At the the study of adsorption in HSE06 (starting from r2SCAN+rVV10's structures) level, orthorhombic Zn₂SnSiN₄(010) [Pmn2₁, No. 31] (slab: large) shows an adsorption energy of O by HSE06 of 2.70 eV, an adsorption energy of S by HSE06 of 0.29 eV and an adsorption energy of O less that of S by HSE06 of 2.41 eV.
At the the study of adsorption in HSE06 (starting from r2SCAN's structures) level, the (100) surface of GeSi3 [I-42d] shows an adsorption energy of O by HSE06 of -1.33 eV, an adsorption energy of S by HSE06 of -1.37 eV and an adsorption energy of O less that of S by HSE06 of 0.04 eV.
At the the study of adsorption in HSE06 (starting from r2SCAN's structures) level, cubic RuSeS(100) [P2₁3, No. 198] shows an adsorption energy of O by HSE06 of 1.57 eV, an adsorption energy of S by HSE06 of 0.78 eV and an adsorption energy of O less that of S by HSE06 of 0.79 eV.
At the the study of adsorption in HSE06 (starting from r2SCAN's structures) level, monoclinic Cu₇Au₅(001) [C2/m, No. 12] shows an adsorption energy of O by HSE06 of 2.05 eV, an adsorption energy of OH by HSE06 of 0.69 eV and an adsorption energy of O less that of OH by HSE06 of 1.37 eV.
According to the study of adsorption in HSE06 (starting from r2SCAN's structures), orthorhombic Sc₅SiSb₄(010) [Cmcm, No. 63] (remark: on one of two sides that nearly tie) has an adsorption energy of O by HSE06 of -0.25 eV.
According to the study of adsorption in HSE06 (starting from r2SCAN's structures), the (110) surface of BaSiAs2 [I-42d] has an adsorption energy of O by HSE06 of -1.02 eV, an adsorption energy of S by HSE06 of -0.99 eV and an adsorption energy of O less that of S by HSE06 of -0.03 eV.
At the the study of adsorption in HSE06 (starting from r2SCAN+rVV10's structures) level, chalcopyrite silver gallium diselenide(110) shows an adsorption energy of O by HSE06 of 2.16 eV, an adsorption energy of S by HSE06 of 0.84 eV and an adsorption energy of O less that of S by HSE06 of 1.32 eV.
At the the study of adsorption in HSE06 (starting from r2SCAN's structures) level, monoclinic Mg₄Ta₆Mo₆InGeC₉(001) [Cm, No. 8] (remark: on one of two sides that nearly tie) shows an adsorption energy of O by HSE06 of -0.50 eV and an adsorption energy of C less that of O by HSE06 of 3.88 eV.
At the the study of adsorption in HSE06 (starting from r2SCAN+rVV10's structures) level, monoclinic Mg₃ZnSb₂N₆(001) [P2₁, No. 4] shows an adsorption energy of O by HSE06 of 2.25 eV, an adsorption energy of S by HSE06 of 0.05 eV and an adsorption energy of O less that of S by HSE06 of 2.20 eV.
At the the study of adsorption in HSE06 (starting from r2SCAN+rVV10's structures) level, the (100) surface of Ag2CdSnSe2S2 [P21] shows an adsorption energy of O by HSE06 of 2.39 eV, an adsorption energy of S by HSE06 of 0.26 eV and an adsorption energy of O less that of S by HSE06 of 2.13 eV.
According to the study of adsorption in HSE06 (starting from r2SCAN's structures), the (0001) surface of Mo2Ga2C [P63/mmc] has an adsorption energy of O by HSE06 of -0.43 eV, an adsorption energy of C by HSE06 of 1.92 eV and an adsorption energy of C less that of O by HSE06 of 2.35 eV.
According to the study of adsorption in HSE06 (starting from r2SCAN's structures), orthorhombic Ge₂Si(001) [Pmma, No. 51] has an adsorption energy of O by HSE06 of 0.44 eV, an adsorption energy of S by HSE06 of -0.46 eV and an adsorption energy of O less that of S by HSE06 of 0.90 eV.
At the the study of adsorption in HSE06 (starting from r2SCAN's structures) level, the (001) surface of InAl4 [R-3m] shows an adsorption energy of O by HSE06 of 0.82 eV.
According to the study of adsorption in HSE06 (starting from r2SCAN+rVV10's structures), the (120) surface of Cd4ZnTe5 [I-4] has an adsorption energy of O by HSE06 of 2.09 eV, an adsorption energy of S by HSE06 of 0.78 eV and an adsorption energy of O less that of S by HSE06 of 1.31 eV.
At the the study of adsorption in HSE06 (starting from r2SCAN's structures) level, the (100) surface of ZnSiSb2 [I-42d] shows an adsorption energy of O by HSE06 of -1.14 eV, an adsorption energy of S by HSE06 of -1.71 eV and an adsorption energy of O less that of S by HSE06 of 0.57 eV.
At the the study of adsorption in HSE06 (starting from r2SCAN's structures) level, the (110) surface of CdIn2SiN4 [Pmn21] shows an adsorption energy of O by HSE06 of 2.40 eV, an adsorption energy of S by HSE06 of -0.44 eV and an adsorption energy of O less that of S by HSE06 of 2.84 eV.
According to the study of adsorption in HSE06 (starting from r2SCAN+rVV10's structures), monoclinic Ba₃GaN₃(100) [P2₁/c, No. 14] has an adsorption energy of O by HSE06 of 0.41 eV, an adsorption energy of S by HSE06 of -2.05 eV and an adsorption energy of O less that of S by HSE06 of 2.46 eV.
At the the study of adsorption in HSE06 (starting from r2SCAN's structures) level, tetragonal Ta₂Ru₃Hg₂(001) [I4/mmm, No. 139] shows an adsorption energy of O by HSE06 of 2.49 eV.
According to the study of adsorption in HSE06 (starting from r2SCAN+rVV10's structures), the (110) surface of Ag2HgGeSe4 [I-4] has an adsorption energy of O by HSE06 of 2.20 eV, an adsorption energy of S by HSE06 of 0.63 eV and an adsorption energy of O less that of S by HSE06 of 1.57 eV.
At the the study of adsorption in HSE06 (starting from r2SCAN's structures) level, orthorhombic AgZn₂InS₄(110) [Pmn2₁, No. 31] shows an adsorption energy of O by HSE06 of 2.45 eV, an adsorption energy of S by HSE06 of 1.09 eV and an adsorption energy of O less that of S by HSE06 of 1.36 eV.
At the the study of adsorption in HSE06 (starting from r2SCAN's structures) level, tetragonal La₂Pb₅Sn₃(001) [P4/mmm, No. 123] shows an adsorption energy of O by HSE06 of 0.94 eV.
According to the study of adsorption in HSE06 (starting from r2SCAN's structures), the (11-1) surface of AgAuSe [C2/m] has an adsorption energy of O by HSE06 of 2.85 eV.
According to the study of adsorption in HSE06 (starting from r2SCAN's structures), the (110) surface of chalcopyrite MgSiAs2 [I-42d] has an adsorption energy of O by HSE06 of 0.11 eV, an adsorption energy of S by HSE06 of -0.24 eV and an adsorption energy of O less that of S by HSE06 of 0.35 eV.
At the the study of adsorption in HSE06 (starting from r2SCAN's structures) level, orthorhombic YPbSnGe(010) [Cmcm, No. 63] shows an adsorption energy of O by HSE06 of 1.47 eV, an adsorption energy of N2 by HSE06 of 0.00 eV and an adsorption energy of O less that of N2 by HSE06 of 1.47 eV.